Computed values

At the PET-OMAD-S (machine-learned potential) level, clinosafflorite (CoAs2) (remark: without LO-TO splitting) shows a highest-frequency Γ mode without LO–TO splitting of 320 cm⁻¹.

At the rVV10 level, TaNb2S6H3 [Cm] (remark: without LO-TO splitting) shows a highest-frequency Γ mode without LO–TO splitting of 1398 cm⁻¹.

According to DFT (PBEsol), In2Ga5As6Sb [R3m] (remark: without LO-TO splitting) has a highest-frequency Γ mode without LO–TO splitting of 259 cm⁻¹.

At the PET-MAD-S 1.6 (machine-learned potential) level, Mg5ZnTe6 [P-31m] ([0001] axis strained uniaxially by -2%) (remark: without LO-TO splitting) shows a highest-frequency Γ mode without LO–TO splitting of 298 cm⁻¹.

According to rVV10, SeO2 [Pmc21] (uniaxially strained by +3% along [010], zero transverse strain) (remark: without LO-TO splitting) has a highest-frequency Γ mode without LO–TO splitting of 855 cm⁻¹.

At the DFT (PBEsol) level, RuPtO4 [Cmmm] ((001) biaxial strain, ε = -2.4%) (remark: without LO-TO splitting) shows a highest-frequency Γ mode without LO–TO splitting of 784 cm⁻¹.

At the PET-OMat-S (machine-learned potential) level, CaCdGe [P4/nmm] (same cell size and shape as CaMgGe) (remark: without LO-TO splitting) shows a highest-frequency Γ mode without LO–TO splitting of 181 cm⁻¹.

At the SevenNet-l3i5 (machine-learned potential) level, W4Rh [I4/m] (remark: without LO-TO splitting) shows a highest-frequency Γ mode without LO–TO splitting of 191 cm⁻¹.